HBr-mediated In–O bond scission in the In2O3 model cluster In(OH)2(H2O)-OIn(OH)2(H2O) in water, 3 further explicit waters, etchant at 1 mol/L, its parts already together, a path on which the metal first binds the new group
functional: ωB97M-V/SMD//B3LYP-D4
remark: this method missed its lab check; a structure keeps a stray imaginary mode; includes the metal's uptake of water; the metal may hold too few waters; forms with a further bridge, which can be much lower, were left out
relative Gibbs energy ΔG of the intermediate (bond uncleaved, incoming non-water group bound to the metal, 25 °C, separated reactants as zero): -122.1 kJ/mol

pair of neutral P and Cr atoms in vacuum, lowest electronic state found, spin-unrestricted
functional: scalar-relativistic r2SCAN
Nα − Nβ at R = 0.2 Å: 1
Nα − Nβ at R = 0.25 Å: 1
Nα − Nβ at R = 0.3 Å: 1
Nα − Nβ at R = 0.35 Å: 1
Nα − Nβ at R = 0.4 Å: 1
Nα − Nβ at R = 0.45 Å: 1

CH2N adsorbate on PtSi(011) with Si termination, indexed with axes b < a < c
functional: rev-vdW-DF2
shortest interfacial N–Si bond, adsorbate N to surface Si: 1.73 Å
longest C–H bond in the adsorbed species: 1.11 Å
d(C–N) in the adsorbate: 1.27 Å

monoclinic ZrO2(-111), hydroxylated (4.5 bridging OH per nm²), tetrakis(dimethylamido)hafnium adsorbed on a full inhibitor layer of acetylacetone (enol) (bound by Hacac + OH* → C5H7O2* + H2O; 3.0 per nm²), 1.33 nm² cell, gas at 10 Pa
functional: transition-state theory on optB88-vdW//r2SCAN+rVV10
remark: not checked against measurements; with estimated vibrations
log10 θ_mol,eq (fractional, non-reactive) at 250 °C: -8.5

clean GaAs(001)-c(4×4)β, reaction PH3(g) → PH2* + H* (dissociative adsorption) at the two atoms of one dimer (bare As and bare As), the dimer is the middle one of its block, 1.28 nm² cell
functional: r2SCAN+rVV10
remark: not checked against measurements; other bonds change too
reaction energy from separated reactants to product: 1.07 eV

antipolar orthorhombic Pbca ZrO2 with a gadolinium cation fraction of 6.25% and a compensating oxygen-vacancy concentration of 1.56% of O sites, stress-free, one quasi-random Zr30Gd2O63 cell
functional: r2SCAN+rVV10
mean Bader charge on Gd atoms: 2.19 e
mean Bader charge on Zr atoms: 2.69 e
mean Bader charge on O atoms: -1.35 e

free-standing θ-Al2O3(001) slab (C2/m) with 6 cation layers, indexed on a 11.8 × 2.9 × 5.6 Å cell, 2×1 cell, with 2 × (O replaced by NH) on each face per 34 Å² cell
functional: one-shot HSE06 on r2SCAN+rVV10 orbitals and geometries
remark: this method missed its lab check; sensitive to the arrangement of H; the k-mesh can miss a band edge
average bulk-referenced IP of the two surfaces: 7.72 eV

amorphous InGaZnO4 of low density (5.53 g/cm³), Ga atom (bonded to 5 O; to 4 O without the defect; 3.00 Å from the defect) at interstitial H (charge -1; as a hydroxyl; nearest metals Ga at 2.3 Å, Zn at 2.6 Å, In at 2.8 Å, In at 2.8 Å and Zn at 2.9 Å)
functional: LAK on r2SCAN geometries
remark: such values missed their lab check; a learned potential made the glass; it may ionize in a larger cell; metals trap two of the electrons, and in HSE06 such forms are almost never as stable as charge +1; includes a lasting rearrangement of the glass
⁷¹Ga NMR quadrupolar coupling parameter C_Q: -17.7 MHz

TiN, migration of the B interstitial, path: the lowest for long-range travel
functional: PBEsol
remark: a rival form or path lies close; not checked against measurements
lowest principal value of the elastic dipole difference, saddle point minus orientation-averaged ground state (positive = expansive): -3.7 eV
middle eigenvalue of ΔP = P_saddle − ⟨P_ground state⟩, with ⟨ ⟩ the average over orientations (positive for lattice expansion): -1.9 eV
highest principal value of the activation elastic dipole tensor (saddle point minus orientation-averaged ground state, positive for expansion): 16.5 eV

gaseous Ni(dmap)⁻, triplet, anion of: (1-dimethylamino-2-propoxo)nickel
functional: PBE0-D3(BJ)//ωB97X-D3(BJ)
remark: the singlet is spin-contaminated, so the true gap is probably about twice this; a ground state's spin is unsure
ΔE_elec(singlet − triplet): 0.19 eV

rock-salt TaC, Mo substituting for Ta
functional: r2SCAN
remark: not checked against measurements
principal value of the isotropic elastic dipole tensor, P (positive = expansive): -2.6 eV

OH-terminated β-Ga2O3(010) (5.8 terminal and 5.8 bridging groups per nm²) with 2.9 HCl adsorbed per nm², reaction HCl(g) → HCl(surface, split or whole), 1.37 nm² cell
functional: rev-vdW-DF2//r2SCAN+rVV10
remark: not checked against measurements
mean energy change of the reaction on going from zero to this coverage: -1.26 eV
average ΔE of reaction over the coverage range from 1.5 per nm² to the present coverage: -1.12 eV

second activated complex formed as H3PO4 breaks the Si–N bond of Si(OH)3–NHSiF3 (a cluster mimicking silicon nitride) in aqueous medium, 3 further explicit waters, etchant at 1 mol/L, associative path; at this point: H transfer
functional: B3LYP-D4/C-PCM
Si–N distance to the leaving group: 1.739 Å
unsigned wavenumber of the imaginary mode: 568 1/cm

gas-phase electron-impact dissociative ionization e + TiCl3(NCO) → TiCl2(NCO)⁺ + Cl + 2e
functional: ωB97M-V//ωB97X-D3(BJ)
remark: not checked against measurements
thermochemical threshold at 0 K: 12.56 eV

Si(110) with H termination away from the reaction site, reaction SiHCl3(g) → SiHCl2* + Cl* (dissociative adsorption) at two bonded surface atoms (bare Ge and bare Ge), 1.25 nm² cell
functional: transition-state theory on rev-vdW-DF2//r2SCAN+rVV10
remark: r2SCAN+rVV10 missed its lab check on barriers
common logarithm of the rate constant in s⁻¹ for the adsorbed reactant to cross the barrier at 800 °C: 9.5
common logarithm of the rate constant in s⁻¹ for the adsorbed reactant to cross the barrier at 1000 °C: 9.8

BaTiO3 (perovskite, 8 f.u.) with 1 Ga-for-Ti and 1 Nb-for-Ti substitutions, lowest arrangement found, stress-free, space group Cm, pseudocubic axes a ≤ b ≤ c
functional: PBEsol
remark: not checked against measurements
unit-cell dimension a: 3.989 Å
cell length b: 3.989 Å
c: 4.013 Å
formula unit volume Vfu: 63.84 Å3
average cation–anion–cation bond angle between linked octahedra: 174.7 °
maximum deviation of the cell angles from 90°: 0.1 °

added Na atom in a-Al3O3N, Fermi level at mid-gap
functional: PBEsol on r2SCAN geometries
remark: not checked against measurements; a learned potential made the glass
energetically favored charge state: 1 e

pair of neutral Na and Bi atoms in vacuum, lowest electronic state found
functional: scalar-relativistic r2SCAN
energy of the next electron configuration found above the lowest at 0.25 Å separation: 0.41 eV
energy of the next electron configuration found above the lowest at 0.8 Å separation: 0.73 eV
energy of the next electron configuration found above the lowest at 1 Å separation: 0.77 eV
energy of the next electron configuration found above the lowest at 1.1 Å separation: 0.50 eV
energy of the next electron configuration found above the lowest at 1.2 Å separation: 0.35 eV
energy of the next electron configuration found above the lowest at 1.3 Å separation: 0.26 eV

bare Mo(110) surface, inhibitor layer of benzenethiol (bound by PhSH → C6H5* + S* + ½ H2), 1.54 nm² cell
functional: r2SCAN+rVV10
remark: this method missed its lab check on layers' densities and losses; the first product reacted further; this form may be reached only by further steps
saturation uptake per unit area, until sites run out or further molecules gain over 2.0 eV less than the first: 2.0 molecules per nm²

gas-phase reaction NbF4Cl → NbF4 + Cl
functional: ωB97M(2)//PBE0-D3(BJ)
remark: not checked against measurements
bond dissociation enthalpy at 298 K: 354.0 kJ/mol

hydroxylated cubic bixbyite Y2O3(111) (3.1 bridging OH/nm²), Cl atom (in ClMoO2; bonded to Mo) of the adsorbed product of the step O-H* + MoO2Cl2 → O-MoO2Cl* + HCl, coverage 0.52 per nm²
functional: r2SCAN ΔSCF on r2SCAN+rVV10 geometries
remark: its lab check passed, but had no case like this; the product may have lower forms; less sure, as electrons probably drifted into a level that the hole pulls down
Cl 2p3/2 XPS binding energy referred to the vacuum level of the surface before adsorption and calibrated to a single measured peak: 204.57 eV

aqueous [SnCl(OH)2]⁻, trigonal pyramidal, singlet
functional: B3LYP-D4/C-PCM with no outer waters
largest harmonic vibrational wave number ν̃: 3786 1/cm

SiF3CH3 adsorbed on the Si-terminated (112) surface of tetragonal MoSi2
functional: optB88-vdW//rev-vdW-DF2
remark: the same calculation in rev-vdW-DF2 missed its lab check
adsorption energy, with more negative values meaning stronger binding: -0.38 eV
formation energy relative to CH4(g), SiH4(g), HF(g) and H2(g): -4.41 eV

densified glassy SiO2, reaction Si-O + HF → Si-F + H-O of one molecule with one Si-O bond, at one 1.63 Å bond picked as typical, with the attacked Si bonded to 4 O, and the leaving O to 2 Si at an angle of 148° to the bond, in the product
functional: r2SCAN+rVV10
remark: the glass is a bond-switching model
Si–O distance for the scissile bond (attacked to departing atom): 2.73 Å
r(Si_attacked–F_molecule): 1.60 Å
d(F_molecule–H_transferred): 2.32 Å
d(O_leaving–H_transferred): 0.98 Å

the reaction Ta(HBr)(NH)Br2* → Ta(NH)Br2* + HBr* on N-terminated ε-TaN(10-11)
functional: harmonic transition-state theory on rev-vdW-DF2
remark: this method missed its lab check on barriers
log10 of the forward rate coefficient in s⁻¹ at 200 °C: 8.7
log10 of the forward rate coefficient in s⁻¹ at 300 °C: 9.4
log10 of the forward rate coefficient in s⁻¹ at 400 °C: 9.9
log10 of the reverse rate constant in s⁻¹ at 300 °C, per site at unit coverages: 4.2

a free-standing (001) film of 6 cation layers cut from polar orthorhombic (Pca21) Hf0.5Zr0.5O2, polar axis c, Hf and Zr in alternate planes, at -3% biaxial strain, with 1 × (OH⁻ added on the positive face and H⁺ added on the negative face) per 25 Å² cell
functional: r2SCAN+rVV10
remark: not checked against measurements; rough, as the bare film leaves this phase
H2O adsorption energy per pair of charges placed on the faces, relative to the clean slab (negative if exothermic): -0.691 eV

the first intermediate in the aqueous cleavage of the Si-N bond of SiF3-N(SiH3)2 (a cluster model of silicon nitride) by F⁻, 3 further explicit waters, etchant at 1 mol/L, associative path; at this point: adduct
functional: B3LYP-D4/C-PCM
Si–N distance to the leaving group: 1.734 Å

tetragonal Nb4N3 (space group #139), Al diffusion by exchange with a vacancy, on Nb's site, paired with a vacancy of Nb, rich limits set by the pure elements or spontaneous vacancies, ignoring other compounds
functional: r2SCAN
remark: this method missed its lab check; diffusion in real samples may be far faster
Q with thermal equilibrium vacancies (Nb-rich limit): 4.97 eV
Q with thermal equilibrium vacancies (N-rich limit): 3.34 eV

elementary step CH3CH(CH3)NC(CH2)NCH(CH3)CH3* + * → CH3CH(CH3)NCCH2* + CH3CH(CH3)N* on Si-terminated CoSi2(111)
functional: harmonic transition-state theory on rev-vdW-DF2
remark: this method missed its lab check on barriers
log10 of the forward rate coefficient in s⁻¹ at 200 °C: 4.7
log10 of the forward rate coefficient in s⁻¹ at 300 °C: 6.3
log10 of the forward rate coefficient in s⁻¹ at 400 °C: 7.5
log10 of the reverse rate constant in s⁻¹ at 300 °C, per site at unit coverages: 4.0

amorphous In-Zn oxide (In:Zn = 1:2), O atom (bonded to 2 In and 2 Zn; 3.36 Å from the defect) at an O vacancy holding two H (charge +2; as one H on metal and a hydroxyl; the missing O was bonded to 2 In and 2 Zn; nearest metals Zn at 2.0 Å, In at 2.1 Å, In at 2.6 Å, Zn at 3.0 Å and Zn at 3.0 Å)
functional: r2SCAN
remark: not checked against measurements; a learned potential made the glass; without the cell's charged background, about 0.2 eV higher per unit of positive charge; with the core hole its sign may differ
ΔEB(O 1s, initial state) with respect to the pristine-film O average: 0.49 eV
initial-state oxygen 1s core-electron binding energy minus that of the same atom without the defect: 0.36 eV

H-free amorphous silicon oxycarbide with 9 at.% C (Si42C10O64 model), one Kr atom, at one cell's bottleneck, in a ring of 12 Si, 1 C and 11 O atoms, centred 2.78 Å from the nearest atom of the undisturbed glass, closest contact Kr to O 2.90 Å
functional: r2SCAN+rVV10
remark: not checked against measurements; the glass is a bond-switching model
activation energy of permeability (peak of the lowest-barrier path across the glass, gas-phase reference): 0.07 eV
diffusion barrier (highest point on the lowest-barrier path through the glass, relative to the lowest-energy site): 0.39 eV
ΔE_ZPE for the barrier to permeation: 0.01 eV

InAs, interstitial Mo atom
functional: r2SCAN+rVV10 with HSE06 band edges
remark: a lower state may be missing; spin-orbit coupling matters here, and is left out; less sure for a partly filled d or f shell; a charge may not be stable; this method missed its lab check
(+3/+2) level relative to the valence band maximum: 0.12 eV
(+3/+2) level's depth below the conduction band minimum: 0.30 eV
(+2/+1) level relative to the valence band maximum: 0.29 eV
(+2/+1) level's depth below the conduction band minimum: 0.13 eV